Simulation summary

Ti (P6<sub>3</sub>/mmc, #194), large two-dimensional adatom island on the (0001) face, unreconstructed, 0 K equilibrium island shape from close-packed A- and B-type steps taken in turn and the open step running along [1-100] by r2SCAN+rVV10 on rescaled PBEsol geometries (remark: this method missed its lab check; run without spin, though a magnetic state lies lower) => island aspect ratio (maximum width/minimum width) 1.15, perimeter fraction of close-packed steps (alternating A/B) 100 %, ratio of total open [1-100] step length to island perimeter, L<sub>open</sub>/L<sub>tot</sub> 0.0 %